First-principles data

C3H6N8 (#2), -1% biaxial strain in the (001) plane | r2SCAN+D4 (remark: doubtful) | mean electron mass: 4.04 electron masses
KMg4PAs2 (#123) | HSE06 | mean electron mass: 0.39 electron masses
CsNa2PO4 (#121), on the lattice of CsNa2VO4 | HSE06 | mean electron mass: 0.46 electron masses
C10H10Br6IN2P (#12) | r2SCAN+D3(BJ) | mean electron mass: 0.79 electron masses
ZrTi2Pt3Si3 (#156), +2% biaxial strain in the (0001) plane, other dimensions held | r²SCAN | mean electron mass: 0.54 electron masses
IrTe6Br3 (#167) | rev-vdW-DF2 | mean electron mass: 0.30 electron masses
CdZn5Se4Te2 (#157), +0.8% biaxial strain in the (0001) plane | GLLB-SC | mean electron mass: 0.11 electron masses
RbCaCl3 (#127) | PBEsol | mean electron mass: 0.41 electron masses